Formula  Space group  System  Method  Median free path ℓ of the phonons that carry heat [nm]  Thermal-conductivity-weighted median phonon group velocity [km s⁻¹]  Median heat-carrier lifetime [ps]
KV(SO4)2  R-3  at T = 600 K  r²SCAN+U  1.8  2.8  0.75
Pa2N3Cl  C2/m  at T = 300 K  r²SCAN+rVV10  41  2.4  15
strontium manganese pyrophosphate  P2_1/c  at T = 600 K  r²SCAN+U  8.8  2.7  3.3
orthorhombic Sm2TiO5  -  at T = 600 K  r²SCAN  32  3.0  9.7
uranyl chloride  Pnma  at T = 300 K  r²SCAN  12  1.7  7.8
cadmium diarsenide  Pna2_1  at T = 300 K  r²SCAN+rVV10  170  1.9  77
AlB2-type manganese diboride  -  at T = 300 K  r²SCAN  190  4.8  40
titanium vanadium selenide TiV2Se4  C2/m  at T = 600 K  r²SCAN  15  2.5  5.4
Ba3SrMg2Si4O14  Cm  at T = 600 K  r²SCAN  15  2.8  5.8
YBiTe3  R3m  at 600 K  r²SCAN+rVV10  17  1.4  12
defect chalcopyrite cobalt thiogallate  -  at T = 300 K  r²SCAN  160  2.8  48
hafnium disulphide  Fd-3m  at T = 300 K  r²SCAN  80  2.0  34
ZnSnAsP  I212121  at 300 K  r²SCAN  700  2.6  250
BaMnB2O5  P2_1/c  at T = 600 K  r²SCAN+U  13  2.6  4.3
Ga8As7P  F-43m  at 600 K  r²SCAN  150  2.6  56
SrWON2  Pca2_1  at T = 600 K  r²SCAN  6.5  2.8  2.8
indium chromium sulfide In2CrS4  Imma  at T = 300 K  r²SCAN  89  2.5  27
AlGeTe3  P-31m  at T = 600 K  r²SCAN+rVV10  20  2.0  9.0
AuAsS  Pca21  at 600 K  r²SCAN+rVV10  46  2.1  22
magnesium cadmium selenide Mg2CdSe3  Cc  at T = 300 K  r²SCAN+rVV10  120  2.0  54
Ba3TeO6  R-3  at 600 K  r²SCAN  19  2.1  7.9
calcium hexaborate  P2_1/c  at T = 600 K  r²SCAN  2.8  2.3  1.7
pyrite-type manganese disulfide  -  at T = 300 K  r²SCAN  31  2.9  8.3
cesium thorium fluoride Cs2ThF6  Immm  at T = 300 K  r²SCAN  13  1.8  7.0
beryllium metaphosphate  P2_1/c  at T = 600 K  r²SCAN  1.9  2.7  0.81
alpha-quartz GeO2  P3121  at 600 K  r²SCAN  14  2.6  4.7
SrGe2B2O8  Pnma  at T = 600 K  r²SCAN  14  3.1  4.4
cesium tantalum selenide Cs3TaSe4  Pnma  at T = 300 K  r²SCAN+rVV10  2.7  0.92  3.2
Rb2W3O9(TeO3)  P31c  at T = 300 K  r²SCAN  5.4  1.8  3.3
defect chalcopyrite zinc gallium telluride  I-4  at T = 300 K  r²SCAN+rVV10  88  1.7  45
magnesium beryllium sulfide MgBe2S3  Cc  at T = 600 K  r²SCAN  46  4.0  9.4
cesium calcium magnesium fluoride Cs4CaMg3F12  R-3m  at T = 300 K  r²SCAN  24  2.2  9.6